Crystal; Case; Method; Remark; Result
Al substituting for Ru at the coincidence interface of RuAl(110) with Si-terminated 3C-SiC(111); most stable site, one antisite atom per 1.64 nm², matched at 13:20 surface cells, rotated by 16.1°, SiC strained by 0.8% and -1.3%; r²SCAN; "an idealized interface, with no sites tried inside the SiC; the host has moments that may be an artifact"; atomic volume of the Al antisite from Voronoi tessellation 14.8 Å3
ion-pair production in the gas phase (e + BiI3 → BiI2⁺ + I⁻ + e); -; ωB97M-V//ωB97X-D3(BJ); not checked against measurements; thermochemical onset at 0 K 6.70 eV
bilayer of α-In2Se3-type Ga2S3 (fourfold side down) on α-In2Se3-type Ga2S3 (fourfold side up) with its upper layer shifted 1/6 of the cell's long diagonal from AcBbA AbBcA stacking; sites lettered from the bottom, anions in capitals, AcBbA BcCaB is at 1/3; r2SCAN+rVV10; not checked against measurements; "ΔE relative to AcBbA BcCaB stacking 38.64 meV per unit cell; vdW gap d_vdW (atomic plane to atomic plane) 3.477 Å; Δφ (electrostatic potential in vacuum, above minus below) 0.2 mV"
zinc-blende BAs; H interstitial (H_i), neutral, 1 unpaired electron, 1e20 defects/cm³; r2SCAN + T-matrix and Boltzmann transport; "this method missed its lab check; leaves out scattering by the defect's spin or reorientation; rough, as an atom is too loosely held to be harmonic"; lattice thermal conductivity κL at 300 K with the defect modeled as a massless force-constant perturbation 198 W m⁻¹ K⁻¹
clean Cu(111); "surface Cu atom (bonded to 9 Cu, and to S of the adsorbate; 0.1 Å above the adsorbate-free surface's top heavy atom; one of 2 alike) beside the adsorbed product of the step EtSH → SEt* + H* (EtSH dissociates at a bond to H), coverage 1.14 per nm²"; r2SCAN ΔSCF on r2SCAN+rVV10 geometries; "its lab check passed, but had no case like this; the product may have lower forms"; "binding energy Eb of the copper 2p3/2 level with respect to the Fermi energy after calibration to one experimental line 932.72 eV; Cu 2p3/2 CLS relative to the substrate component -0.08 eV; initial-state Cu 2p3/2 chemical shift referenced to the substrate signal 0.01 eV; final-state (screening) contribution to the Cu 2p3/2 binding energy shift from the substrate line -0.09 eV"
polar orthorhombic (Pca21) ZrO2 with Sc on 18.8% of the cation sites and compensating vacancies on 4.69% of the O sites; stress-free, one quasi-random Zr26Sc6O61 cell, lowest unconstrained path found for polarization reversal in 32 formula units; r2SCAN+rVV10; "not checked against measurements; a more distorted form of the stress-free polar phase is lower"; switching barrier Eb 13.3 meV per formula unit
AlN(0001) with three NH2 and one NH3 per four surface Al atoms; reaction N-H* + MoF6 → N-MoF5* + HF, 1.00 nm² cell, gas at 10 Pa; transition-state theory on HSE06-D3(BJ)//r2SCAN+rVV10; "not checked against measurements; other bonds change too; the polar slab has an unscreened field"; "Arrhenius activation energy of the gaseous product's desorption step, 250 °C 0.49 eV; base-10 logarithm of the product desorption rate constant in s⁻¹ at 250 °C 10.3"
amorphous TiO2 with 4.1 OH per nm²; "reaction [C4H10O3P]H* + HfCl4 → [C4H10O3P]HfCl3* + HCl at a full inhibitor layer of butylphosphonic acid (bound by BuPO3H2 + OH* → PC4H10O3* + H2O; 3.4 per nm²), less one molecule per cell,, 1.46 nm² cell"; ωB97M-V//r2SCAN+rVV10; "not checked against measurements; one patch of a glass that a learned potential made; the reference layer relaxed to a lower form"; reaction energy from the separated reactants to the adsorbed products -0.88 eV